Simulation summary

compound, space group, method, computed band gap Eg [eV]
rhombohedral Zr₃Te₄, "R3̄m, rhombohedral", rev-vdW-DF2, 0.00